RPBE on rescaled r2SCAN geometries run on AuAl2 (#225), bound Ar–vacancy pair, with the vacancy on the Au site, (remark: not checked against measurements) finished: log10 of the vacancies per host atom needed to trap half of the Ar (100 °C) = -27.9, log10 of the vacancies per host atom needed to trap half of the Ar (400 °C) = -16.2, log10 of the vacancies per host atom needed to trap half of the Ar (800 °C) = -10.5
LAK on r2SCAN geometries run on amorphous In-Ga oxide (In:Ga = 1:5), O atom (bonded to 1 In and 2 Ga; 3.86 Å from the defect) at interstitial H (charge -1; as H on metal; nearest metals Ga at 1.5 Å, Ga at 2.7 Å, Ga at 2.9 Å, In at 3.2 Å and Ga at 3.3 Å) (remark: such values missed their lab check; a learned potential made the glass; usually not the lowest form at this charge; includes a lasting rearrangement of the glass) finished: quadrupole coupling C_Q of ¹⁷O = 3.70 MHz
HISS + one-dimensional multiphonon theory with HSE06 coupling run on beta-Si3N4, nitrogen vacancy next to carbon at the silicon position, 3-fold Si-coordinated N site, mean distance 1.74 Å, total magnetic moment 1 μB for q = -2 and 0 μB for q = -3, metastable configuration for q = -3 (remark: the same atoms are lower as another defect; the repulsion is overstated; such values missed their lab check badly, and real capture can be far faster) finished: direct multiphonon capture cross-section at 300 K (electron capture at charge -2) = 5.2e-21 cm²
harmonic transition-state theory on RPBE//rev-vdW-DF2 run on SiH4* → SiH3* + H* on Rh(111) precovered with 11.9 F/nm², slab area 1.01 × 10⁻¹⁴ cm² per cell (remark: an adsorbed state may be short-lived) finished: log10 of the backward rate constant in s⁻¹ (300 °C, per site at unit coverages) = 10.8
DFT-HSE06 run on HfZrO4 (#7), tantalum at the hafnium position next to gallium at the hafnium position, atomically ordered alloy, global-minimum geometry for each charge state q (remark: the supercell may bias an open shell's anisotropy; its two charges lie on unlike sites or axes; a charge isn't stable at this strain; not checked against measurements) finished: transition level above the valence band top at +2% biaxial strain in the (001) plane (-1/-2) = 4.768 eV
PBEsol on r2SCAN geometries run on an extra Ti atom in amorphous Al2O3, charge +4, Fermi level at mid-gap, mean over cells' lowest sites (remark: not checked against measurements; a learned potential made the glass) finished: solution energy (against bulk Ti) = -0.81 eV, solution energy (against a free Ti atom) = -6.64 eV
ωB97X-D3(BJ) run on gaseous Hf(CH3)2(NH2)Cp finished: dipole moment = 1.53 D
HSE06 on r2SCAN geometries run on GaP (#216), Cu interstitial at the P-core Lomer dislocation, Burgers vector 1/2⟨110⟩, line along ⟨110⟩, glide plane (001), core structure: 5/7 ring, one defect per 15.4 Å of line (remark: the same calculation in r2SCAN missed its lab check in Si; may be much too strong, as the cell's other dislocations add to the shear; includes the potential of a charged line, which depends on the cell; the crystal between the cell's cores is strongly sheared) finished: binding energy to the dislocation (positive if they attract, charge +1) = 0.09 eV, binding energy to the dislocation (positive if they attract, charge -1) = 2.32 eV
DFT-r2SCAN run on cubic diamond (C), substitutional chromium, spin-polarized, total moment 2 μB at charge state 0 and 1 μB at charge state -1 (remark: this method missed its lab check) finished: transition level above valence band (0/-1) = 3.64 eV, transition level below conduction band (0/-1) = 0.72 eV
DFT-r2SCAN run on Os2Al3 (#139), free-standing (001) slab, 2.83 nm thick,, 20 atomic layers thick, terminated on each side by Al 1.26 Å above the next Os plane before relaxation, current in the [010] direction at 300 K (remark: not checked against measurements) finished: ballistic conductance per width = 19.0 G₀/nm, ballistic conductance per cross-sectional area = 0.520 ×10¹⁵ S/m², ratio to the bulk's ballistic conductance per area = 0.974, ratio to the bulk's conductivity (at the same constant relaxation time) = 1.01
DFT-r2SCAN run on CuAl2 (#140), pair of substitutional ruthenium (replacing copper) and interstitial nitrogen atoms, theta phase, supercell of 96 atoms when defect-free finished: Ru-N distance (in the most stable configuration found) = 3.84 Å
rev-vdW-DF2 run on CH3OH* on Cl-precovered Ru(0001), 5.9 Cl nm⁻², slab area 1.02 × 10⁻¹⁴ cm² per cell (remark: this method missed its lab check on clean surfaces) finished: adsorption energy (negative if bound) = -0.90 eV, change in adsorption energy from the clean surface (positive if weaker) = -0.14 eV